We ran r2SCAN+rVV10 on KCrAs2OSe6 (C2) and found that its n(K 3p) per atom summed over filled states is 6.0, its occupied K 3p band centre relative to the VBM is -13.51 eV, its n(Cr 3d) per atom summed over filled states is 4.6, its occupied Cr 3d band centre relative to the VBM is -1.74 eV, its n(As 4s) per atom summed over filled states is 1.3 and its occupied As 4s band centre relative to the VBM is -12.11 eV. When orthorhombic C12H12N4NiO4 (Fddd, orthorhombic) is calculated with r2SCAN+rVV10, the n(Ni 3d) per atom summed over filled states is 8.3, the occupied Ni 3d band centre relative to the VBM is -1.58 eV, the n(C 2p) per atom summed over filled states is 2.6, the occupied C 2p band centre relative to the VBM is -5.71 eV, the n(O 2p) per atom summed over filled states is 4.7 and the occupied O 2p band centre relative to the VBM is -4.72 eV. We ran DFT (r2SCAN) on tetragonal Mg2ZnSn (P4/mmm, tetragonal) and found that its n(Zn 3d) per atom summed over filled states is 10, its centre of gravity of the occupied Zn 3d states with respect to the Fermi energy is -7.57 eV, its n(Sn 5s) per atom summed over filled states is 1.8, its centre of gravity of the occupied Sn 5s states with respect to the Fermi energy is -7.60 eV, its n(Sn 5p) per atom summed over filled states is 4.1 and its centre of gravity of the occupied Sn 5p states with respect to the Fermi energy is -2.97 eV. We ran r2SCAN+rVV10 on CsRb2Ag3Sb2 (R-3m) and found that its n(Cs 5p) per atom summed over filled states is 6.0, its occupied Cs 5p band centre relative to the VBM is -9.25 eV, its n(Rb 4p) per atom summed over filled states is 6.0, its occupied Rb 4p band centre relative to the VBM is -11.60 eV, its n(Ag 4d) per atom summed over filled states is 9.9 and its occupied Ag 4d band centre relative to the VBM is -3.87 eV. When monoclinic Rb2KTlBr6 (P2_1/c, monoclinic) is calculated with r2SCAN+rVV10, the n(Rb 4p) per atom summed over filled states is 6.0, the occupied Rb 4p band centre relative to the VBM is -8.78 eV, the n(K 3p) per atom summed over filled states is 6.0, the occupied K 3p band centre relative to the VBM is -11.64 eV, the n(Tl 6s) per atom summed over filled states is 1.1 and the occupied Tl 6s band centre relative to the VBM is -5.18 eV. We ran DFT (r2SCAN) on cubic La12Fe6Ge (Im-3, cubic) and found that its n(Ge 4s) per atom summed over filled states is 1.5, its centre of gravity of the occupied Ge 4s states with respect to the Fermi energy is -7.94 eV, its n(Ge 4p) per atom summed over filled states is 3.0 and its centre of gravity of the occupied Ge 4p states with respect to the Fermi energy is -1.77 eV. We ran r2SCAN+rVV10 on Ba4AgBi8 (Pmm2) and found that its n(Ba 5p) per atom summed over filled states is 6.0, its centre of gravity of the occupied Ba 5p states with respect to the Fermi energy is -13.93 eV, its n(Ag 4d) per atom summed over filled states is 9.8, its centre of gravity of the occupied Ag 4d states with respect to the Fermi energy is -5.18 eV, its n(Bi 6s) per atom summed over filled states is 1.9 and its centre of gravity of the occupied Bi 6s states with respect to the Fermi energy is -10.72 eV. When monoclinic TlSn5Br12 (C2/m, monoclinic) is calculated with r2SCAN+rVV10, the n(Br 4p) per atom summed over filled states is 5.3 and the centre of gravity of the occupied Br 4p states with respect to the Fermi energy is -2.67 eV. We ran r2SCAN+U on AgMn6(P3O10)(P2O7)2 (P21/m) and found that its n(Ag 4d) per atom summed over filled states is 10, its occupied Ag 4d band centre relative to the VBM is -2.24 eV, its n(Mn 3d) per atom summed over filled states is 5.2, its occupied Mn 3d band centre relative to the VBM is -2.32 eV, its n(P 3p) per atom summed over filled states is 1.1 and its occupied P 3p band centre relative to the VBM is -6.85 eV. We ran r2SCAN+rVV10 on triclinic C12H23PSe (P-1, triclinic) and found that its n(C 2p) per atom summed over filled states is 3.3, its n(H 1s) per atom summed over filled states is 0.7, its occupied H 1s band centre relative to the VBM is -5.19 eV, its n(P 3p) per atom summed over filled states is 2.7, its n(Se 4p) per atom summed over filled states is 4.7 and its occupied Se 4p band centre relative to the VBM is -0.71 eV. We ran r2SCAN+rVV10 on monoclinic K2LiTl3I6 (C2/m, monoclinic) and found that its n(K 3p) per atom summed over filled states is 6.0, its occupied K 3p band centre relative to the VBM is -13.03 eV, its n(Tl 6s) per atom summed over filled states is 2.0, its occupied Tl 6s band centre relative to the VBM is -4.03 eV, its n(Tl 6p) per atom summed over filled states is 0.9 and its n(I 5p) per atom summed over filled states is 5.5. We ran r2SCAN+rVV10 on monoclinic C3H8ClNO4 (P2_1/c, monoclinic) and found that its n(C 2p) per atom summed over filled states is 3.0, its occupied C 2p band centre relative to the VBM is -2.95 eV, its n(H 1s) per atom summed over filled states is 0.6, its occupied H 1s band centre relative to the VBM is -5.28 eV, its n(O 2p) per atom summed over filled states is 4.7 and its occupied O 2p band centre relative to the VBM is -2.58 eV. When KZnSeF (P63mc) is calculated with DFT (r2SCAN), the n(F 2p) per atom summed over filled states is 5.8 and the occupied F 2p band centre relative to the VBM is -3.89 eV. We ran r2SCAN+rVV10 on C18H14Cl2N2Zn (P-1) and found that its n(N 2p) per atom summed over filled states is 3.7, its occupied N 2p band centre relative to the VBM is -4.53 eV, its n(H 1s) per atom summed over filled states is 0.7, its occupied H 1s band centre relative to the VBM is -5.52 eV, its n(Zn 3d) per atom summed over filled states is 10 and its occupied Zn 3d band centre relative to the VBM is -4.87 eV. We ran DFT (r2SCAN) on tetragonal ordered SrNi2Sn0.5Ge1.5 (P-4m2, tetragonal) and found that its n(Ge 4s) per atom summed over filled states is 1.6, its centre of gravity of the occupied Ge 4s states with respect to the Fermi energy is -8.78 eV, its n(Ge 4p) per atom summed over filled states is 3.3 and its centre of gravity of the occupied Ge 4p states with respect to the Fermi energy is -3.02 eV. We ran DFT (r2SCAN) on rhombohedral Mg2ZnTeO6 (R3, rhombohedral) and found that its n(Zn 3d) per atom summed over filled states is 9.9, its occupied Zn 3d band centre relative to the VBM is -3.97 eV, its n(Te 5s) per atom summed over filled states is 0.7, its occupied Te 5s band centre relative to the VBM is -9.23 eV, its n(Te 5p) per atom summed over filled states is 1.2 and its occupied Te 5p band centre relative to the VBM is -5.17 eV. When orthorhombic CaAuCdIn (Cmc2_1, orthorhombic) is calculated with DFT (r2SCAN), the n(In 5p) per atom summed over filled states is 3.1 and the centre of gravity of the occupied In 5p states with respect to the Fermi energy is -2.45 eV. We ran DFT (r2SCAN) on orthorhombic ScTi2 (Cmcm, orthorhombic) and found that its n(Sc 3d) per atom summed over filled states is 1.9, its centre of gravity of the occupied Sc 3d states with respect to the Fermi energy is -1.20 eV, its n(Ti 3d) per atom summed over filled states is 2.9 and its centre of gravity of the occupied Ti 3d states with respect to the Fermi energy is -1.17 eV. When monoclinic Cs2AcPu3O12 (C2/m, monoclinic) is calculated with r2SCAN+U, the n(Cs 5p) per atom summed over filled states is 5.9, the occupied Cs 5p band centre relative to the VBM is -6.84 eV, the n(Ac 6d) per atom summed over filled states is 0.9, the occupied Ac 6d band centre relative to the VBM is -3.27 eV, the n(Ac 5f) per atom summed over filled states is 0.4 and the occupied Ac 5f band centre relative to the VBM is -2.48 eV. When triclinic C4H8Br4STe (P-1, triclinic) is calculated with r2SCAN+rVV10, the n(S 3p) per atom summed over filled states is 4.1, the n(Br 4p) per atom summed over filled states is 5.3 and the occupied Br 4p band centre relative to the VBM is -1.87 eV. We ran DFT (r2SCAN) on cubic Ba2OsH6 (Fm-3m, cubic) and found that its n(Ba 5p) per atom summed over filled states is 6.0, its occupied Ba 5p band centre relative to the VBM is -12.56 eV, its n(Os 5d) per atom summed over filled states is 7.5, its occupied Os 5d band centre relative to the VBM is -1.14 eV, its n(H 1s) per atom summed over filled states is 1.3 and its occupied H 1s band centre relative to the VBM is -3.23 eV. When cubic ScRhPdZn (F-43m, cubic) is calculated with DFT (r2SCAN), the n(Zn 3d) per atom summed over filled states is 10 and the centre of gravity of the occupied Zn 3d states with respect to the Fermi energy is -7.42 eV. We ran r2SCAN+rVV10 on MgGa2Te3Se (P1) and found that its n(Ga 4s) per atom summed over filled states is 1.1, its occupied Ga 4s band centre relative to the VBM is -6.78 eV, its n(Ga 4p) per atom summed over filled states is 1.9, its n(Te 5s) per atom summed over filled states is 1.7, its occupied Te 5s band centre relative to the VBM is -10.56 eV and its n(Te 5p) per atom summed over filled states is 4.5. When monoclinic Rb2TlUTe4 (P2/m, monoclinic) is calculated with r2SCAN+rVV10, the n(U 5f) per atom summed over filled states is 2.9, the centre of gravity of the occupied U 5f states with respect to the Fermi energy is -0.80 eV, the n(Te 5s) per atom summed over filled states is 1.7, the centre of gravity of the occupied Te 5s states with respect to the Fermi energy is -10.26 eV, the n(Te 5p) per atom summed over filled states is 4.5 and the centre of gravity of the occupied Te 5p states with respect to the Fermi energy is -1.75 eV. We ran DFT (r2SCAN) on orthorhombic Hf4MnN2 (Cmcm, orthorhombic) and found that its n(Hf 5d) per atom summed over filled states is 2.8, its centre of gravity of the occupied Hf 5d states with respect to the Fermi energy is -2.59 eV, its n(Mn 3d) per atom summed over filled states is 5.7, its centre of gravity of the occupied Mn 3d states with respect to the Fermi energy is -2.14 eV, its n(N 2p) per atom summed over filled states is 4.1 and its centre of gravity of the occupied N 2p states with respect to the Fermi energy is -5.13 eV. We ran r2SCAN+rVV10 on elpasolite Cs2NaYbCl6 and found that its n(Cs 5p) per atom summed over filled states is 6.0, its occupied Cs 5p band centre relative to the VBM is -5.81 eV, its n(Yb 5d) per atom summed over filled states is 2.0, its n(Yb 4f) per atom summed over filled states is 13.1, its occupied Yb 4f band centre relative to the VBM is -1.39 eV and its n(Cl 3p) per atom summed over filled states is 5.6. When monoclinic KNH2 (P2_1/m, monoclinic) is calculated with r2SCAN+rVV10, the n(K 3p) per atom summed over filled states is 6.0, the occupied K 3p band centre relative to the VBM is -13.00 eV, the n(N 2p) per atom summed over filled states is 4.5, the occupied N 2p band centre relative to the VBM is -2.40 eV, the n(H 1s) per atom summed over filled states is 0.4 and the occupied H 1s band centre relative to the VBM is -5.67 eV. When orthorhombic Ca3InAl (Cmcm, orthorhombic) is calculated with DFT (r2SCAN), the n(In 5s) per atom summed over filled states is 1.6, the centre of gravity of the occupied In 5s states with respect to the Fermi energy is -5.37 eV, the n(In 5p) per atom summed over filled states is 3.0, the centre of gravity of the occupied In 5p states with respect to the Fermi energy is -1.57 eV, the n(Al 3p) per atom summed over filled states is 2.8 and the centre of gravity of the occupied Al 3p states with respect to the Fermi energy is -1.48 eV. We ran DFT (r2SCAN) on tetragonal VRu3Ga2 (P4/mmm, tetragonal) and found that its n(V 3d) per atom summed over filled states is 3.7, its centre of gravity of the occupied V 3d states with respect to the Fermi energy is -2.90 eV, its n(Ru 4d) per atom summed over filled states is 7.4, its centre of gravity of the occupied Ru 4d states with respect to the Fermi energy is -2.60 eV, its n(Ga 4s) per atom summed over filled states is 1.0 and its centre of gravity of the occupied Ga 4s states with respect to the Fermi energy is -7.60 eV. When tetragonal ordered Ba0.25Sr0.75Cl2 (I4/mmm, tetragonal) is calculated with r2SCAN+rVV10, the n(Ba 5p) per atom summed over filled states is 6.0, the occupied Ba 5p band centre relative to the VBM is -10.22 eV, the n(Cl 3p) per atom summed over filled states is 5.8 and the occupied Cl 3p band centre relative to the VBM is -1.21 eV. When monoclinic La4SnSbSe2 (P2/m, monoclinic) is calculated with r2SCAN+rVV10, the n(Se 4p) per atom summed over filled states is 4.5 and the centre of gravity of the occupied Se 4p states with respect to the Fermi energy is -4.09 eV. When rhombohedral Rb2UTaS6 (R-3m, rhombohedral) is calculated with r2SCAN+rVV10, the n(Rb 4p) per atom summed over filled states is 6.0, the occupied Rb 4p band centre relative to the VBM is -10.36 eV, the n(U 6d) per atom summed over filled states is 2.8, the n(U 5f) per atom summed over filled states is 2.9, the occupied U 5f band centre relative to the VBM is -1.17 eV and the n(Ta 5d) per atom summed over filled states is 3.5.